DFT results

Q: What does GGA-PBE give for CoFe (P-6m2, hexagonal) (remark: doubtful)?
A: The a is 2.457 Å, the lattice parameter c is 3.921 Å, the ρ_calc is 9.297 g/cc, the mean NN distance is 2.420 Å and the shortest interatomic distance is 2.420 Å.
As measured, CoFe (phase not stated) has a density of 8031 kg/m³, or 8.031 g/cm³.

Task: estimate the r²SCAN result for the (001) surface of tetragonal scheelite BiVO4 (I41/a) (5.8 Å film).
Answer: ionization potential 7.58 eV

Q: What does GGA-PBEsol give for a wolframite-type ScTaO4(001) slab (7.6 Å film)?
A: The CBM depth below vacuum is 3.33 eV.

Q: What does PW91 give for a sheet of CrBr2Cl?
A: The ionization potential is 6.46 eV.

Q: What does GGA-PBEsol give for a CdAl2(100) slab (Immm, orthorhombic) (4.3 Å film)?
A: The γ_surf is 0.95 J/m^2.

Task: estimate the GGA-PBE result for a C54 TiGe2(001) slab (Fddd, orthorhombic) (11.0 Å film).
Answer: γ_surf 1.50 J/m^2

Q: What does PET-OMAD-S (machine-learned potential) give for a neutral Si vacancy (V_Si) (next to 3 Hf, 9 Si, 1 Ti and 1 W) in Hf2TiWSi8 (C222, orthorhombic) (24-atom cell, from the pure elements)?
A: The formation enthalpy is 2.07 eV.

Task: estimate the SevenNet-l3i5 (machine-learned potential) result for SnPb3Se2Te2 (I4/mmm, tetragonal).
Answer: largest normal-mode wavenumber at the simulation cell's Brillouin-zone center 107.5 cm-1

Q: What does DFT-LDA give for a (11-20) film of CoPt (about 8 Å thick ({110} on the underlying cubic axes), with Ir for the outermost Co)?
A: The workfunction is 5.53 eV.

Q: What does GGA-PBEsol give for a PbSnSeTe(11-20) slab (R3m, rhombohedral) (8.8 Å film)?
A: The theoretical E_g^dir is 0.784 eV.

Task: estimate the r²SCAN result for LaNiBP (P4/nmm, tetragonal).
Answer: electronic density of states near the Fermi level (within about 0.2 eV) 0.303 states/eV per atom

Task: estimate the PET-OMat-S (machine-learned potential) result for neutral antisite Al on the Li sublattice (Al_Li) in LiRhAl2 (I4/mmm, tetragonal) (under +2% of biaxial strain in the (001) plane, 32-atom cell, from the pure elements).
Answer: formation enthalpy 0.79 eV

Q: What does GGA-PBEsol give for Pb3CdSeTe3 (Pmmm)?
A: The cell volume per atom is 30.3 A^3/atom.

Task: estimate the GGA-PBEsol result for a NaLaCd4P4(100) slab (P2/m, monoclinic) (7.0 Å film).
Answer: γ_surf 0.53 J/m^2

Q: What does BLYP give for a Pt3Au2Ag(010) slab (Amm2, orthorhombic) (8.3 Å film)?
A: The workfunction is 4.61 eV.

Q: What does r²SCAN give for Na3PN2O6 (Imm2)?
A: The a is 5.559 Å, the b is 10.35 Å, the lattice parameter c is 5.760 Å, the ρ_calc is 2.244 g/cc, the mean NN distance is 1.605 Å and the shortest interatomic distance is 1.267 Å.